Task: estimate the r2SCAN molecular dynamics result for one impact of a neutral 25 eV Ar atom on bare amorphous Al2O3 (incident along the normal, aimed at a point 0.1 Å from the highest Al atom, on a line that passes 0.10 Å from Al 0.5 Å below the top and 1.69 Å from O at the top, slab at 0 K, depths below the host's highest atom, negative above it) (remark: one trajectory, not a mean; a learned potential made the glass).
Answer: depth of the projectile (at 1.2 fs) -3.37 Å, depth of the projectile (at 7.1 fs) -2.72 Å, depth of the projectile (at 13 fs) -2.07 Å, depth of the projectile (at 19 fs) -1.42 Å, depth of the projectile (at 25.9 fs) -0.83 Å and depth of the projectile (at 27.4 fs) -0.76 Å

Task: estimate the r2SCAN+rVV10 result for the reaction Ge-S + HCl → Ge-Cl + H-S of one molecule with one Ge-S bond in GeS2 glass (before reaction, molecule next to a 2.21 Å scissile bond chosen as representative, where the attacked germanium has 4 S ligands and the leaving sulfur binds 2 Ge at 98° to the bond) (remark: a learned potential made the glass).
Answer: distance from the attacked Ge to the leaving S 2.19 Å, distance from the attacked Ge to the molecule's Cl 4.33 Å, distance from the molecule's Cl to the transferred H 1.31 Å and distance from the leaving S to the transferred H 3.03 Å